Calculated properties

PBEsol on HSE06 geometries gives a gold–selenium defect pair (AuSi–SeSi) in Si-I (charge +1, spin 1, about C3v symmetry, nucleus: Si with 4 Si at 2.35 to 2.36 Å, 5.92 Å from the atom with the most spin, mean of 6 alike) (remark: the ground state is unsure) a net unpaired spin inside the atomic Voronoi polyhedron of 0.034 electrons.
r²SCAN on HSE06 geometries gives a magnesium–silicon defect pair (MgSi–SiC) in 4H-SiC (4H polytype, charge -1, spin 1/2, on the quasi-cubic site of C and the quasi-cubic site of Si, about C3v symmetry, nucleus: Si with 4 C at 1.90 to 1.91 Å, 3.26 Å from the atom with the most spin) a net unpaired spin inside the atomic Voronoi polyhedron of 0.004 electrons.
PBEsol on HSE06 geometries gives a titanium–yttrium defect pair (TiHf–YHf) in ferroelectric orthorhombic HfO2 (charge 0, spin 1/2, about C1 symmetry, nucleus: Y with 7 O at 2.14 to 2.55 Å, part of the defect, 4.67 Å from the atom with the most spin) (remark: a lower, rearranged state exists; the electron may be partly the host's own) a net unpaired spin inside the atomic Voronoi polyhedron of 0.003 electrons.